- Co monomer on Cu(111) with a quarter of the first-layer atoms replaced by Zr: transition-state theory on RPBE with r2SCAN+rVV10's prefactor (remark: not checked against measurements; the adatom is metastable, as it's lower once it enters or rearranges the surface; functionals disagree on its spin; the added element's arrangement is assumed; the prefactor is assumed, and may be tenfold off) rate per path of exchange with a surface atom (25 °C) 27000 s⁻¹, rate per path of exchange with a surface atom (100 °C) 1.2e+06 s⁻¹, rate per path of exchange with a surface atom (250 °C) 9.3e+07 s⁻¹, rate per path of exchange with a surface atom (400 °C) 1e+09 s⁻¹
- individual Al ad-atom on Al(111) whose topmost layer has one in four atoms replaced by Mo: transition-state theory on RPBE with PBEsol's prefactor (remark: not checked against measurements; the added element's arrangement is assumed; the prefactor is assumed, and may be tenfold off; only a scale, as the barrier is under 3 kT) rate per path of exchange with a surface atom (250 °C) 3.4e+11 s⁻¹, rate per path of exchange with a surface atom (400 °C) 5.7e+11 s⁻¹
- a single Ir adatom on Au(111) under 3% of biaxial tension: transition-state theory on PBEsol with r2SCAN+rVV10's prefactor (remark: not checked against measurements; the adatom is metastable, as it's lower once it enters or rearranges the surface; functionals disagree on its spin; the prefactor is assumed, and may be tenfold off; only a scale, as the barrier is under 3 kT) rate per path of exchange with a surface atom (25 °C) 2.9e+11 s⁻¹, rate per path of exchange with a surface atom (100 °C) 4.6e+11 s⁻¹, rate per path of exchange with a surface atom (250 °C) 7.9e+11 s⁻¹, rate per path of exchange with a surface atom (400 °C) 1.1e+12 s⁻¹
- one adsorbed Ge atom on an Mo(211) substrate: transition-state theory on r2SCAN+rVV10 (remark: this method missed its lab check on barriers; the slab's magnetism may be an artefact; the prefactor is assumed, and may be tenfold off) rate per path of exchange with a surface atom (25 °C) 1.5e-18 s⁻¹, rate per path of exchange with a surface atom (100 °C) 1.8e-12 s⁻¹, rate per path of exchange with a surface atom (250 °C) 1.5e-05 s⁻¹, rate per path of exchange with a surface atom (400 °C) 0.10 s⁻¹